* B2CEu2Os2 (space group C2/m): DFT-r2SCAN depth of absorption at 30.4 nm by TDDFT 20.4 nm, depth of absorption at 58.4 nm by TDDFT 10.0 nm, reflectance at 30.4 nm by TDDFT 1.28 %, reflectance at 58.4 nm by TDDFT 6 %
* Ti3PdAl4 (space group P4/mmm): DFT-r2SCAN depth of absorption at 30.4 nm by TDDFT 15.5 nm, depth of absorption at 58.4 nm by TDDFT 30.5 nm, reflectance at 30.4 nm by TDDFT 0.62 %, reflectance at 58.4 nm by TDDFT 4.85 %
* Cu2FeSe4Si (space group Pmn2_1): DFT-r2SCAN depth of absorption at 30.4 nm by TDDFT 56.7 nm, depth of absorption at 58.4 nm by TDDFT 18.3 nm, reflectance at 30.4 nm by TDDFT 0.23 %, reflectance at 58.4 nm by TDDFT 6.3 %
* Ca2GaN (space group Cmcm): DFT-r2SCAN depth of absorption at 30.4 nm by TDDFT 18.1 nm, depth of absorption at 58.4 nm by TDDFT 37.7 nm, reflectance at 30.4 nm by TDDFT 1.66 %, reflectance at 58.4 nm by TDDFT 0.40 %
* GeSi7 (space group P-43m): DFT-r2SCAN depth of absorption at 30.4 nm by TDDFT 169.4 nm, depth of absorption at 58.4 nm by TDDFT 92.9 nm, reflectance at 30.4 nm by TDDFT 0.15 %, reflectance at 58.4 nm by TDDFT 5.2 %
* MgIr2Si2 (space group I4/mmm): DFT-r2SCAN depth of absorption at 30.4 nm by TDDFT 21.6 nm, depth of absorption at 58.4 nm by TDDFT 11.1 nm, reflectance at 30.4 nm by TDDFT 0.81 %, reflectance at 58.4 nm by TDDFT 16.7 %
* Cr2S4Tc (space group C2/m): DFT-r2SCAN depth of absorption at 30.4 nm by TDDFT 54.3 nm, depth of absorption at 58.4 nm by TDDFT 7.9 nm, reflectance at 30.4 nm by TDDFT 0.20 %, reflectance at 58.4 nm by TDDFT 27.8 %
* AlLiSi (space group F-43m): DFT-r2SCAN depth of absorption at 30.4 nm by TDDFT 485.7 nm, depth of absorption at 58.4 nm by TDDFT 144.9 nm, reflectance at 30.4 nm by TDDFT 0.08 %, reflectance at 58.4 nm by TDDFT 2.4 %, depth of absorption at 30.4 nm over that at 58.4 nm 3.4
* CoFeS4 (space group P2_1/c): DFT-r2SCAN depth of absorption at 30.4 nm by TDDFT 50.5 nm, depth of absorption at 58.4 nm by TDDFT 7.1 nm, reflectance at 30.4 nm by TDDFT 0.60 %, reflectance at 58.4 nm by TDDFT 33.3 %
* Hf4CN3 (space group R-3m): DFT-r2SCAN depth of absorption at 30.4 nm by TDDFT 6.2 nm, depth of absorption at 58.4 nm by TDDFT 6.7 nm, reflectance at 30.4 nm by TDDFT 3.92 %, reflectance at 58.4 nm by TDDFT 20.7 %
* Sr2IrO4 (space group I4/mmm): DFT-r2SCAN depth of absorption at 30.4 nm by TDDFT 13.9 nm, depth of absorption at 58.4 nm by TDDFT 9.3 nm, reflectance at 30.4 nm by TDDFT 2.16 %, reflectance at 58.4 nm by TDDFT 5.8 %
* Cr2MgNb2S8 (space group Imm2): DFT-r2SCAN depth of absorption at 30.4 nm by TDDFT 29.1 nm, depth of absorption at 58.4 nm by TDDFT 12.0 nm, reflectance at 30.4 nm by TDDFT 0.41 %, reflectance at 58.4 nm by TDDFT 17.4 %
* GdOPRu (space group P4/nmm): DFT-r2SCAN depth of absorption at 30.4 nm by TDDFT 15.8 nm, depth of absorption at 58.4 nm by TDDFT 11.4 nm, reflectance at 30.4 nm by TDDFT 1.62 %, reflectance at 58.4 nm by TDDFT 6.41 %
* Co2FeSi (space group Fm-3m): DFT-r2SCAN depth of absorption at 30.4 nm by TDDFT 16.6 nm, depth of absorption at 58.4 nm by TDDFT 8.1 nm, reflectance at 30.4 nm by TDDFT 0.93 %, reflectance at 58.4 nm by TDDFT 19.5 %
* Gd5Te7 (space group C2/m): DFT-r2SCAN depth of absorption at 30.4 nm by TDDFT 29.3 nm, depth of absorption at 58.4 nm by TDDFT 58.6 nm, reflectance at 30.4 nm by TDDFT 0.33 %, reflectance at 58.4 nm by TDDFT 0.94 %
* Hf3NbC4 (space group R-3m): DFT-r2SCAN depth of absorption at 30.4 nm by TDDFT 6.7 nm, depth of absorption at 58.4 nm by TDDFT 7.6 nm, reflectance at 30.4 nm by TDDFT 3.23 %, reflectance at 58.4 nm by TDDFT 29.8 %
* B1 strontium sulfide: DFT-r2SCAN depth of absorption at 30.4 nm by TDDFT 41.7 nm, depth of absorption at 58.4 nm by TDDFT 14.2 nm, reflectance at 30.4 nm by TDDFT 0.92 %, reflectance at 58.4 nm by TDDFT 2.8 %
* CdCr4Se8 (space group F-43m): DFT-r2SCAN depth of absorption at 30.4 nm by TDDFT 97.6 nm, depth of absorption at 58.4 nm by TDDFT 16.4 nm, reflectance at 30.4 nm by TDDFT 0.11 %, reflectance at 58.4 nm by TDDFT 8.3 %
* O6PuSr3 (space group R-3): DFT-r2SCAN depth of absorption at 30.4 nm by TDDFT 15.7 nm, depth of absorption at 58.4 nm by TDDFT 12.2 nm, reflectance at 30.4 nm by TDDFT 1.8 %, reflectance at 58.4 nm by TDDFT 3.47 %
* Cu2FeGeSe4 (space group Pmn2_1): DFT-r2SCAN depth of absorption at 30.4 nm by TDDFT 55.4 nm, depth of absorption at 58.4 nm by TDDFT 19.7 nm, reflectance at 30.4 nm by TDDFT 0.21 %, reflectance at 58.4 nm by TDDFT 5.9 %
* Ru4U2Y3 (space group C2/m): DFT-r2SCAN depth of absorption at 30.4 nm by TDDFT 13.4 nm, depth of absorption at 58.4 nm by TDDFT 14.1 nm, reflectance at 30.4 nm by TDDFT 2.22 %, reflectance at 58.4 nm by TDDFT 3.13 %
* Ir6UZr (space group P4/mmm): DFT-r2SCAN depth of absorption at 30.4 nm by TDDFT 10.9 nm, depth of absorption at 58.4 nm by TDDFT 4.6 nm, reflectance at 30.4 nm by TDDFT 3.74 %, reflectance at 58.4 nm by TDDFT 25.3 %
* GaLi12Mg6 (space group R-3): DFT-r2SCAN depth of absorption at 30.4 nm by TDDFT 565.2 nm, depth of absorption at 58.4 nm by TDDFT 293.7 nm, reflectance at 30.4 nm by TDDFT 0.00 %, reflectance at 58.4 nm by TDDFT 0.30 %, depth of absorption at 30.4 nm over that at 58.4 nm 1.92
* AlOsSc2 (space group P4/mmm): DFT-r2SCAN depth of absorption at 30.4 nm by TDDFT 9.1 nm, depth of absorption at 58.4 nm by TDDFT 20.8 nm, reflectance at 30.4 nm by TDDFT 2.62 %, reflectance at 58.4 nm by TDDFT 4.2 %